Computed values

r2SCAN predicts that TiPd5Hg2 [Immm] has a shear modulus of 58 GPa and a Young's modulus of 154 GPa.
r2SCAN+U gives the (201̄) facet of potassium cuprate(III) (KCuO₂) [C2/m, No. 12] (remark: may be polar) a surface energy of 1.23 J/m2.